Mo5Si3 in I4/mcm, Mo-Si divacancy by PBEsol + transition-state theory with r2SCAN vibrations (remark: the same calculation in r2SCAN missed its lab check on diffusion in compounds; a lower path may exist) => base-10 logarithm of the point-defect diffusivity (cm²/s) at 300 °C for migration within the basal plane -26.4
HfSi$_{2}$ in Cmcm, #63, Si interstitial by r2SCAN + transition-state theory with r2SCAN vibrations (remark: this method missed its lab check on diffusion in compounds) => log₁₀ of the defect's own diffusivity parallel to c (cm²/s, not multiplied by defect concentration) at 300 °C -9.2
Pt vacancy on the Pt termination of I4/mmm-phase Pt$_{2}$Si(101), without reconstruction, thermodynamically most stable termination by RPBE + transition-state theory with r2SCAN vibrations (remark: the same calculation in r2SCAN missed its lab check on pure metals' adatoms; this ideal face wouldn't be stable in equilibrium) => log10 of the single-defect diffusivity in the [010] direction in cm² s⁻¹ at 300 °C -9.1
TiSi in Pnma, #62, Ti vacancy by RPBE + transition-state theory with r2SCAN vibrations (remark: the same calculation in r2SCAN missed its lab check on diffusion in compounds) => log10 D$_{d}$ ∥ a (defect diffusivity in cm²/s, T = 300 °C) -29.2
Al vacancy on Al-terminated L12 Al3Lu(110), without reconstruction, thermodynamically most stable termination by r2SCAN + transition-state theory with r2SCAN vibrations (remark: this method missed its lab check on pure metals' adatoms; this ideal face wouldn't be stable in equilibrium) => log10 of the single-defect diffusivity in the [001] direction in cm² s⁻¹ at 300 °C -7.5, log10(δD_s / cm³ s⁻¹) at 100 °C along [001], stoichiometric crystal -22.6, log10(δD_s / cm³ s⁻¹) at 300 °C along [001], stoichiometric crystal -18.0, log10(δD_s / cm³ s⁻¹) at 400 °C along [001], stoichiometric crystal -16.8
the Y adatom on Y-terminated CrB-type YSi(010), ideal cut, lowest-energy termination by PBEsol + transition-state theory with r2SCAN vibrations (remark: the same calculation in r2SCAN missed its lab check on pure metals' adatoms; this ideal face wouldn't be stable in equilibrium) => log10 of the single-defect diffusivity in the [001] direction in cm² s⁻¹ at 300 °C -7.1, log10(δD_s / cm³ s⁻¹) at 100 °C along [001], stoichiometric crystal -52.1, log10(δD_s / cm³ s⁻¹) at 300 °C along [001], stoichiometric crystal -37.1, log10(δD_s / cm³ s⁻¹) at 400 °C along [001], stoichiometric crystal -33.0
adsorbed Al atom on C2/m CuAl(110) with Al termination, ideal bulk cut, most stable termination, unit cell with β = 125° by r2SCAN + transition-state theory with r2SCAN vibrations (remark: this method missed its lab check on pure metals' adatoms; this ideal face wouldn't be stable in equilibrium; the path runs obliquely to this direction) => log10 D$_{defect}$ (cm²/s) at 300 °C, ⊥ [1$\bar{1}$0] -6.5
Al$_{3}$Pd$_{2}$ in P$\bar{3}$m1, #164, Pd vacancy by r2SCAN + transition-state theory with r2SCAN vibrations (remark: this method missed its lab check on diffusion in compounds; a lower path may exist) => log₁₀ of the defect's own diffusivity parallel to c (cm²/s, not multiplied by defect concentration) at 300 °C -21.7
Al$_{3}$Ni$_{2}$ in P$\bar{3}$m1, #164, Ni–Al vacancy pair by RPBE + transition-state theory with r2SCAN vibrations (remark: the same calculation in r2SCAN missed its lab check on diffusion in compounds; a lower path may exist) => base-10 logarithm of the point-defect diffusivity (cm²/s) at 300 °C for migration within the basal plane -13.1
the Al vacancy on Al-terminated θ-CuAl2(211), ideal cut, lowest-energy termination by RPBE + transition-state theory with r2SCAN vibrations (remark: the same calculation in r2SCAN missed its lab check on pure metals' adatoms; this ideal face wouldn't be stable in equilibrium) => log10 of the single-defect diffusivity in the [$\bar{1}$11] direction in cm² s⁻¹ at 300 °C -5.3, log10(δD_s / cm³ s⁻¹) at 100 °C along [$\bar{1}$11], stoichiometric crystal -19.9, log10(δD_s / cm³ s⁻¹) at 300 °C along [$\bar{1}$11], stoichiometric crystal -16.3, log10(δD_s / cm³ s⁻¹) at 400 °C along [$\bar{1}$11], stoichiometric crystal -15.3
Al_ad on Al/Ni-terminated NiAl(110) (CsCl type), bulk-terminated surface by RPBE + transition-state theory with r2SCAN vibrations (remark: the same calculation in r2SCAN missed its lab check on pure metals' adatoms) => log10 D$_{defect}$ (cm²/s) at 300 °C, ⊥ [001] -6.4, log10 of the surface-layer thickness–diffusivity product for mass transport (δD, cm^3 s^-1), 100 °C, across [001], at exact stoichiometry -31.2, log10 of the surface-layer thickness–diffusivity product for mass transport (δD, cm^3 s^-1), 300 °C, across [001], at exact stoichiometry -23.6, log10 of the surface-layer thickness–diffusivity product for mass transport (δD, cm^3 s^-1), 400 °C, across [001], at exact stoichiometry -21.5
ScAl in Pm-3m, interstitial Sc by r2SCAN + transition-state theory with r2SCAN vibrations (remark: this method missed its lab check on diffusion in compounds; its lowest form is Sc on Al's site plus Al interstitial; a lower path may exist; uses lower magnetic states in which it wasn't relaxed) => log10(D$_{defect}$ / cm² s⁻¹) at 300 °C -13.5
ReAl$_{6}$ in Cmcm, #63, Al interstitial by PBEsol + transition-state theory with r2SCAN vibrations (remark: the same calculation in r2SCAN missed its lab check on diffusion in compounds) => log10 D$_{d}$ ∥ a (defect diffusivity in cm²/s, T = 300 °C) -7.5
single vacancy at the (100) surface of face-centered cubic rhodium, bulk-terminated surface by PBEsol + transition-state theory with r2SCAN vibrations (remark: the same calculation in r2SCAN missed its lab check on pure metals' adatoms) => log₁₀(D$_{d}$ / cm² s⁻¹) at 300 °C -11.5, log10 of the thickness–diffusivity product δD_s for surface diffusion in cm³ s⁻¹ at 100 °C -34.8, log10 of the thickness–diffusivity product δD_s for surface diffusion in cm³ s⁻¹ at 300 °C -25.7, log10 of the thickness–diffusivity product δD_s for surface diffusion in cm³ s⁻¹ at 400 °C -23.2
Al vacancy on Al/Y-terminated D019 Al3Y(10-10), without reconstruction, thermodynamically most stable termination by PBEsol + transition-state theory with r2SCAN vibrations (remark: the same calculation in r2SCAN missed its lab check on pure metals' adatoms; a lower path may exist; an unusually large prefactor, for which the harmonic approximation is untested) => log10 D$_{defect}$ (cm²/s) at 300 °C, ⊥ [001] -21.6, log10 of the surface-layer thickness–diffusivity product for mass transport (δD, cm^3 s^-1), 100 °C, across [001], at exact stoichiometry -55.8, log10 of the surface-layer thickness–diffusivity product for mass transport (δD, cm^3 s^-1), 300 °C, across [001], at exact stoichiometry -38.6, log10 of the surface-layer thickness–diffusivity product for mass transport (δD, cm^3 s^-1), 400 °C, across [001], at exact stoichiometry -33.8
RhSi in P2$_{1}$3, #198, Rh–vacancy pair on the Si sublattice by RPBE + transition-state theory with r2SCAN vibrations (remark: the same calculation in r2SCAN missed its lab check on diffusion in compounds) => log10(D$_{defect}$ / cm² s⁻¹) at 300 °C -10.6